* Si(100)-(2×1), with one Cl on each dimer atom versus amorphous SiO2 with 4.1 OH per nm², initial uptake of SiCl4 with no inhibitor, precursor at 10 Pa: transition-state theory on rev-vdW-DF2//r2SCAN+rVV10 (no better than guessing on published processes) (remark: this method missed its lab check on sticking probabilities; first steps on ideal surfaces, not a film's selectivity; one patch of a glass that a learned potential made; the limits are for a further step that takes 1 s or no time; the reference surface relaxed to a lower form; the slab has a lower form; this approach missed its lab check on selectivity) lower bound for the base-10 logarithm of the ratio of uptake rates on Cl-passivated Si versus SiO2 at 400 °C -21.5, lower bound for the base-10 logarithm of the ratio of uptake rates on Cl-passivated Si versus SiO2 at 500 °C -20.3, lower bound for the base-10 logarithm of the ratio of uptake rates on Cl-passivated Si versus SiO2 at 600 °C -19.4, log10 uptake rate ratio (Cl-terminated Si/SiO2, 400 °C, upper bound) -19.6, log10 uptake rate ratio (Cl-terminated Si/SiO2, 500 °C, upper bound) -16.9, log10 uptake rate ratio (Cl-terminated Si/SiO2, 600 °C, upper bound) -14.8